We ran DFT-HSE06 on GeBO3 (space group R-3) and found that its static dielectric constant is 64.1.

When CuNa$_{2}$Sb (space group Cmcm, no. 63) (temperature: 600, bands: hse06, carriers: holes, doping: 19) is calculated with strained cells' levels (r2SCAN, without spin-orbit coupling), the holes' deformation potential is 1.5 eV.

We ran Boltzmann equation in PET-OMat, on a structure that the potential relaxed and DFT didn't on ZnAg$_{2}$SiTe$_{4}$ (space group I-4, no. 82) (temperature: 300) and found that its mean lattice thermal conductivity at 300 K by the Boltzmann equation in a learned potential is 1.03 W/(m K), its lattice thermal conductivity in its best direction at 300 K by the Boltzmann equation in a learned potential is 1.04 W/(m K), its lattice thermal conductivity in its worst direction at 300 K by the Boltzmann equation in a learned potential is 1.03 W/(m K), its ratio of the best direction's lattice thermal conductivity to the worst's at 300 K by the Boltzmann equation in a learned potential is 1.01, its mean lattice thermal conductivity with one isotope of each element at 300 K by the Boltzmann equation in a learned potential is 1.05 W/(m K) and its mean width of the phonons, as a share of their frequency, at 300 K by the Boltzmann equation in a learned potential is 4.68 %.

We ran DFT-r2SCAN on the W$_{3}$Si$_{2}$ (001) surface (space group I4/mmm, no. 139) and found that its work function is 4.56 eV.

We ran DFT-r2SCAN on tricobalt phosphide (space group Cmcm, no. 63) and found that its bulk modulus is 207 GPa.

When V$_{4}$HfMg$_{12}$O$_{18}$ (space group P2/m, no. 10) is calculated with r2SCAN+U, the net magnetic moment is 0.00 μB/atom.

We ran DFT-r2SCAN on IrFeMg$_{2}$O$_{6}$ (space group R3, no. 146) and found that its shear modulus is 82 GPa and its Young's modulus is 213 GPa.

We ran Boltzmann equation in r2SCAN on AlBeCuO$_{3}$ (space group P3m1, no. 156) (temperature: 300, grain: 20) and found that its mean lattice thermal conductivity at 300 K by the Boltzmann equation in r2SCAN is 68.44 W/(m K), its lattice thermal conductivity in its worst direction at 300 K by the Boltzmann equation in r2SCAN is 55.21 W/(m K), its ratio of the best direction's lattice thermal conductivity to the worst's at 300 K by the Boltzmann equation in r2SCAN is 1.36, its mean width of the phonons, as a share of their frequency, at 300 K by the Boltzmann equation in r2SCAN is 0.80 %, its share of the lattice thermal conductivity that is tunnelling between modes at 300 K by the Boltzmann equation in r2SCAN is 0.25 % and its mean lattice thermal conductivity in r2SCAN at 300 K in grains of 20 nm is 17.8 W/(m K).

When Ni$_{4}$TiHf$_{3}$Ge$_{4}$ (space group I-42m, no. 121) is calculated with DFT-r2SCAN, the density is 9.57 g/cm³, the energy above competing phases is 7 meV/atom and the cohesive energy is 5.61 eV/atom.

When calcium gallate (space group Pna2$_{1}$, no. 33) is calculated with DFT-r2SCAN, the density is 4.43 g/cm³, the energy above competing phases is -2 meV/atom and the cohesive energy is 5.16 eV/atom.

When (SF3)(BF4) (space group P23) (no spin) is calculated with r2SCAN+rVV10, the formation energy is -2.37 eV/atom. In experiments on (SF3)(BF4) (phase not stated), the formation enthalpy is -2025 kJ/mol, or -2.332 eV/atom (298 K).

When HgSbTeO$_{6}$ (space group P312, no. 149) is calculated with r2SCAN+rVV10, the plasma frequency along a is 2.88 eV, the plasma frequency along b is 2.88 eV, the plasma frequency along c is 1.64 eV and the highest plasma frequency of any direction is 2.88 eV.

When HoCr6Ge4C (space group R-3m) is calculated with DFT-r2SCAN (remark: 4f moments left out), the largest atomic moment is 2.36 μB, the magnetisation is 0.39 T, the size of the spin polarisation at Fermi level is 30 % and the lead of parallel spins over the best other order is -56 meV per magnetic atom.

We ran DFT-r2SCAN on the Li$_{2}$SiP$_{2}$ (010) surface (space group Fdd2, no. 43) and found that its surface energy is 0.66 J/m2.

We ran DFT-r2SCAN on Ti$_{2}$SrO$_{5}$ (space group Cmcm, no. 63) (remark: without LO-TO splitting) and found that its highest zone-center phonon frequency is 728 cm-1.

When beryllium arsenide (space group Ia-3, no. 206) is calculated with DFT-HSE06, the calculated least direct gap is 1.26 eV.